First-principles data

Calculations on Hf on Cu's site in theta-CuAl2 (space group I4/mcm) with DFT (r2SCAN) (remark: not checked against measurements) yield a relaxation volume of 20.3 Å^3, a strain derivative of the formation energy under tensile biaxial strain in the (001) plane of -145 meV/% and a ∂E_form/∂ε for [100] uniaxial loading with free lateral relaxation, tensile strain positive of -46 meV/%.

Calculations on Re at the Zr position (ReZr) in monoclinic ZrO2 (most stable geometry for each charge state) with hybrid DFT (HSE06) (remark: not checked against measurements) yield a relaxation volume in charge state 0 of -1.0 Å^3.